orthorhombic RaNiCm2O5 (space group Immm, no. 71) was studied in r²SCAN+U, where its energy above the convex hull equals 0.0 meV atom⁻¹, its mass per unit volume equals 10.65 g/cm3, its net magnetisation equals 0.00 μB per formula unit and its formation energy with SOC equals -2.892 eV per atom.
MnAu3 (space group I4/mmm) was studied in r2SCAN meta-GGA, where its K_0 equals 139 GPa.
Co3(AsO4)2 (space group P21/c) was studied in r²SCAN+U, where its density of states effective mass for electrons equals 0.40 m_0, its effective density of states for electrons at T = 300 K equals 6.3e+18 cm⁻³, its separation between the lowest conduction band and the next one of the same spin equals 0.67 eV, its effective mass of holes equals 5.8 m_0, its DOS effective mass m*_DOS (holes) equals 5.2 m_0 and its effective density of states at the valence band edge at 300 K equals 2.9e+20 cm⁻³.
tetragonal HfPdCu (space group I4mm, no. 107) was studied in r2SCAN meta-GGA, where its K_0 equals 164 GPa.
monoclinic EuYF5 (space group C2/c, no. 15) was studied in r2SCAN meta-GGA, where its site-resolved magnetic moment (Eu) equals 6.80 μ_B.
Within r2SCAN meta-GGA, hexagonal Hf6ZnAl2 (space group P-62m, no. 189) is found to have a hyperbolic bandwidth of 0.00 eV and a mean ε2 over 800–2500 nm (interband only, no Drude term) of 21.
Within r2SCAN meta-GGA, tetragonal Ca2Pd2Pt2P3 (space group I-4m2, no. 119) is found to have an elastic stiffness C11 of 188 GPa, an elastic stiffness C12 of 88.1 GPa, an elastic stiffness C13 of 94.2 GPa, an elastic stiffness C33 of 219 GPa, an elastic stiffness C44 of 38.9 GPa and an elastic stiffness C66 of 37.1 GPa.
Within r2SCAN meta-GGA, tetragonal Ni15ZnAl4 (space group P4/mmm, no. 123) is found to have a minimum Ni–Al interatomic distance of 2.49 Å, a smallest nickel–nickel separation d_min of 2.49 Å and a minimum Ni–Zn interatomic distance of 2.49 Å.
Within r2SCAN meta-GGA, SrAgZnAl2 (space group Imm2) is found to have a minimum Zn–Al interatomic distance of 2.58 Å, a minimum Ag–Al interatomic distance of 2.62 Å and a minimum Sr–Zn interatomic distance of 3.38 Å.
Within r²SCAN+U, orthorhombic YMnGaO5 (space group Pbam, no. 55) is found to have an electron effective mass along the b axis of 0.55 m_0, an effective mass of electrons along the crystallographic a axis of 0.81 m_0 and a m_e* along c of 1.0 m_0.
orthorhombic GeRuS (space group Pmn21, no. 31) was studied in r²SCAN shifted to the HSE06 gap, where its RI (long-wavelength limit) equals 3.96, its high-frequency dielectric constant ε_∞ equals 15.7, its 589 nm refractive index equals 5.24, its zero-frequency electronic birefringence Δn(0) equals 0.398, its optical anisotropy Δn (589 nm) equals 0.974 and its direct absorption edge (α = 1 μm⁻¹) equals 1.67 eV.
Within r²SCAN+U+rVV10, triclinic ZrTiBr6 (space group P-1, no. 2) is found to have a Zr 4d orbital occupancy per atom of 2.6, a Ti 3d orbital occupancy per atom of 2.6, a Ti 3d-band center vs. VBM (occupied states) of -1.49 eV, a Br 4p orbital occupancy per atom of 5.3 and a Br 4p-band center vs. VBM (occupied states) of -3.22 eV.
Within r2SCAN meta-GGA, orthorhombic RbNaNiAs2 (space group Cmcm, no. 63) is found to have a density of states effective mass for electrons of 1.4 m_0, an effective density of states for electrons at T = 300 K of 4.1e+19 cm⁻³, an energy distance from the lowest conduction band to the next of 0.10 eV, an effective mass of holes of 1.2 m_0, a DOS effective mass m*_DOS (holes) of 2.8 m_0 and an effective density of states at the valence band edge at 300 K of 1.2e+20 cm⁻³.
Within r2SCAN meta-GGA, CuZn3Ga (space group Cmcm) is found to have a reflectance at 450 nm of 76 %, a reflectance at 550 nm of 72 %, a reflectance at 633 nm of 69 % and a reflectance at 650 nm of 69 %.
tetragonal Mg2Ir2Ga (space group P4/mbm, no. 127) was studied in r2SCAN meta-GGA, where its average Bader volume of Mg equals 5.9 Å³, its average Bader volume of Ir equals 28.2 Å³ and its average Bader volume of Ga equals 15.6 Å³.
Within r²SCAN+rVV10, tetragonal NaAg5Cl8 (space group I-4, no. 82) is found to have a lightness (L*) of 29, a CIE a* of -4, a CIELAB yellow-blue coordinate b* of 1 and a chroma in the CIE L*a*b* colour space of 4.